Computed values

We ran r2SCAN+D4 on ordered HgTe$_{0.5}$Se$_{0.5}$ (space group Pmn2$_{1}$) and found that its HgSe–HgTe mixing energy (Pnma endmembers as reference) is 11.40 meV atom⁻¹.